{"compound": "Cs2RbSrBr5 (cesium rubidium strontium bromide)", "space_group": "Immm, #71", "method": "r2SCAN+rVV10", "average Bader charge of Cs [e]": 0.85, "average Bader charge of Rb [e]": 0.91, "average Bader charge of Sr [e]": 1.55, "average Bader charge of Br [e]": -0.83}
{"compound": "K2BaNpTe4 (potassium barium neptunium telluride)", "space_group": "P2/m, #10", "method": "HSE", "calculated bandgap energy [eV]": 1.0}
{"compound": "MgZr4SnC2", "space_group": "P-6m2", "method": "r²SCAN", "C 2p electron count per atom (filled states)": 3.3, "C 2p-band center vs. E_F (occupied states) [eV]": -3.29}
{"compound": "VSe2F5", "space_group": "P-1", "method": "r2SCAN+U+rVV10", "bulk modulus of elasticity [GPa]": 23.3}
{"compound": "Li6FeF8 (lithium iron fluoride)", "space_group": "Immm, #71", "method": "HSE", "calculated bandgap energy [eV]": 4.2}
{"compound": "Ti6Ga2C (titanium gallium carbide)", "space_group": "P4/mmm, #123", "method": "r²SCAN", "CIE L*": 77, "a*": -2, "b* (CIELAB color)": 1, "CIELAB chroma": 2}
{"compound": "Cu2FeAlO4", "space_group": "P-3m1", "method": "r2SCAN+U", "elastic shear modulus [GPa]": 67.3, "Young's modulus E [GPa]": 179, "Poisson's ratio": 0.33, "density ρ [g/cm^3]": 5.35, "bulk modulus of elasticity [GPa]": 162, "universal elastic anisotropy (A_U)": 2.4}
{"compound": "C15H16N2O2", "space_group": "P-1, #2", "method": "r2SCAN+rVV10", "formation energy from the elements [eV/atom]": -0.2}
{"compound": "intermetallic Ag4In2Al", "space_group": "Cm, #8", "method": "r²SCAN", "Ag 4d projected DOS at the Fermi level (states/eV per Ag atom)": 0.049, "In 5s projected DOS at the Fermi level (states/eV per In atom)": 0.14, "In 5p projected DOS at the Fermi level (states/eV per In atom)": 0.33, "Al 3p projected DOS at the Fermi level (states/eV per Al atom)": 0.30}
{"compound": "C14H15ClCuN2O7", "space_group": "P-1, #2", "method": "r2SCAN+rVV10", "μ_Cu [Bohr magnetons]": 0.64, "μ_Cl [Bohr magnetons]": 0.08}
{"compound": "BaDyIO6", "space_group": "P312, #149", "method": "r²SCAN", "mean atomic volume [Å^3/atom]": 17}
{"compound": "β-C2CuRb", "method": "r²SCAN", "E_hull [meV/atom]": 271, "cohesive energy (E_coh) [eV/atom]": 4.73, "density ρ [g/cm^3]": 2.89}